Calculated properties

[r²SCAN+U] LiNiCoF6 in No. 102: shear modulus = 43 GPa, Young's modulus = 110 GPa
[DFT-r2SCAN] Cs2NbF6 in No. 164: shear modulus = 12 GPa, Young's modulus = 31 GPa